## Ta₅W₃ [P4/mmm]
r²SCAN results
bulk modulus: 240 GPa

## TiWN2 [Pnma]
r²SCAN results
volume: 10.0 Å³/atom